Calculated properties

crystal & symmetry & method & incompressibility [GPa] & experimental value \\
\hline
SrAg$_2$Al$_3$ & P6/mmm, hexagonal & PET-OMAD-S (machine-learned potential) & 72 & - \\
Zn$_7$SeS$_5$Te & Cm, monoclinic & Stillinger-Weber (force field) & 85 & - \\
ScAl$_3$Ga$_2$N$_6$ & P3m1, trigonal & MACE-MPA-0+D3(BJ) (machine-learned potential) & 172 & - \\
Zr$_3$NbSi$_4$ & Pm, monoclinic & PBEsol & 162 & - \\
SrLaSi4 & I-4m2 & PBEsol & 70 & - \\
CaInAsO & P6$_3$mc, hexagonal & PBEsol & 60 & - \\
Zr5Zn & P-62m & PBEsol & 97 & - \\
TaRhCoCu & F-43m & PET-OMat-S (machine-learned potential) & 220 & - \\
NbCoIrSi$_2$ & I$\bar{4}$m2, tetragonal & HSE06 & 237 & - \\
Cu$_2$HgPbS$_2$Se$_2$ & Fmm2, orthorhombic & PBEsol & 63 & - \\
MoTi$_3$C$_4$ & I4/mmm, tetragonal & PET-MAD-S 1.6 (machine-learned potential) & 260 & - \\
Cu$_2$SnS$_2$Se & Imm2, orthorhombic & PET-OMAD-S (machine-learned potential) & 70 & - \\
LaNiCuGa & R3m, rhombohedral & PBEsol & 88 & - \\
YPd6Al & P4/mmm & PBEsol & 164 & - \\
zircon-type titanium orthosilicate & - & r2SCAN & 247 & - \\
Hf2ZrTiS4Se4 & P1 & PET-OMAD-S+D3(BJ) (machine-learned potential) & 47 & - \\
SnSi$_7$C$_8$ & F$\bar{4}$3m, cubic & PBEsol & 207 & - \\
RbAgSiF$_6$ & P312, trigonal & PET-MAD-S 1.6 (machine-learned potential) & 28 & - \\
Zn2Hg2SSeTe2 & Cmm2, No. 35 & PBEsol & 53 & - \\
NaCl-type gallium phosphide & - & r2SCAN & 99 & GaP (cubic, F-43m): bulk modulus = 89 GPa \\
SrLaFe$_2$O$_6$ & Fm$\bar{3}$m, cubic & PBEsol & 183 & - \\
BaSrPtO$_3$ & C2/m, monoclinic & PBEsol & 107 & - \\
Li2SiSe3 & Cc & SevenNet-l3i5 (machine-learned potential) & 27 & - \\
TaMoIr$_2$ & Cmmm, orthorhombic & PET-OMAD-S (machine-learned potential) & 304 & - \\
BaCaAg$_2$P$_2$ & P$\bar{3}$m1, trigonal & PET-MAD-S 1.6 (machine-learned potential) & 59 & - \\
Al$_5$As$_2$P$_3$ & R3m, rhombohedral & PET-OMat-S (machine-learned potential) & 76 & - \\
K$_3$AgO$_2$ & Ibam, orthorhombic & PBEsol & 33 & - \\
Co$_5$Al$_4$Sn & P4/mmm, tetragonal & MACE-MPA-0 (machine-learned potential) & 181 & - \\
Ru$_5$Ni & P4/mmm, tetragonal & HSE06 & 326 & - \\
In$_2$S$_2$Te & I4$_1$md, tetragonal & PET-OMAD-S (machine-learned potential) & 18 & - \\
Au$_3$VSe$_4$ & P$\bar{4}$3m, cubic & PET-MAD-S 1.6 (machine-learned potential) & 28 & - \\
Sr2PtO4 & Imma & PBEsol & 98 & - \\